Calculated properties

Compound & Space group & Case & Theory & Remark & Result \\
\hline
ionizing electron–SnF3(OH) collision in the gas phase that yields the SnF3 cation, a neutral OH fragment and 2 free electrons & - & - & B2GP-PLYP-D3(BJ)//ωB97X-D3(BJ) & not checked against measurements & minimum energy thermochemically required for the reaction at 0 K 13.78 eV \\
gaseous NbF4Cl⁻ & - & doublet, anion of: chlorotetrafluoroniobium & ωB97X-D3(BJ) & - & minimum Nb–F distance between central atom and ligand 1.882 Å; longest center-to-ligand Nb–F distance 1.963 Å; Nb-Cl internuclear distance 2.456 Å; min ∠Cl-Nb-F 89 °; max. bond angle Cl-Nb-F 177 °; minimum F-Nb-F angle 88 ° \\
α-quartz GeO2 & P3121 & H on O's site & r²SCAN & - & unpaired electron count at charge +1 0.0; unpaired electron count at charge 0 1; unpaired electron count at charge -1 0.0; m_loc(H), q = 0, PAW-sphere projection -0.01 Bohr magnetons \\
amorphous In2O3 & - & In atom (bonded to 6 O; 3.35 Å from the defect) at an O vacancy holding one H (charge +1; as H on metal; the missing O was bonded to 3 In; nearest metals In at 1.6 Å, In at 2.2 Å, In at 2.4 Å, In at 3.1 Å and In at 3.8 Å) & r²SCAN & not checked against measurements; a learned potential made the glass; includes a lasting rearrangement of the glass; without the cell's charged background, about 0.2 eV higher per unit of positive charge; with the core hole its sign may differ & In 1s binding energy shift without final-state effects, relative to the In average in the defect-free film -0.39 eV; initial-state contribution to the In 1s binding energy shift, referenced to the same atom with no defect present -0.25 eV \\
Sc_Hf at the 180° domain wall on (010) in polar orthorhombic HfO2 (space group Pca2_1) & - & with the tetragonal pattern kept and the polar layers in register, charge -1, defect at (0, 0, 0) of the non-polar parent's cell, one defect per 53 Å² of wall, wall moving with oxygen staying in its cation tetrahedron & LDA on r2SCAN+rVV10 geometries & not checked against measurements & total barrier to moving the same area of domain wall with no defect present 0.191 eV \\
hydroxylated monoclinic HfO2(-111), with 2.3 terminal OH and 2.3 bridging OH per nm² & - & surface Hf atom (bonded to 6 O, and to N of the adsorbate; 1.6 Å below the adsorbate-free surface's top heavy atom) beside intact adsorbed imidazole, coverage 0.76 per nm² & HSE06 ΔSCF on r2SCAN+rVV10 geometries & its lab check passed, but had no case like this; less sure for a transition metal in a compound & EB(Hf 4f7/2) − EB(substrate Hf 4f7/2) 0.19 eV \\
bare Ru(0001) & - & Ru atom (in C9H9O3Ru; bonded to 7 C) of the adsorbed product of the step Ru(dmbd)(CO)3 → C9H9O3Ru* + H* (Ru(dmbd)(CO)3 dissociates at a C-H bond of one of the diene's methyls; dmbd = 2,3-dimethylbutadiene), coverage 0.99 per nm² & r2SCAN ΔSCF on r2SCAN+rVV10 geometries & not checked against measurements; the product may have lower forms; a charge-transfer final state, so the main line may lie higher; less sure for a transition metal in a compound & core-level Ru 3d5/2 binding-energy shift (relative to Ru bonded to 7 C in gaseous Ru(dmbd)(CO)3, after adding the adsorbate-free surface's work function) -1.08 eV; final-state (screening) part of the Ru 3d5/2 shift (relative to Ru bonded to 7 C in gaseous Ru(dmbd)(CO)3, after adding the adsorbate-free surface's work function) -2.24 eV \\
α-quartz silica & - & Gd on the Si site & DD-RSH-CAM & the carriers may be the host's own; a charge may not be stable; this method missed its lab check & q_max (stable charge states) 3 e \\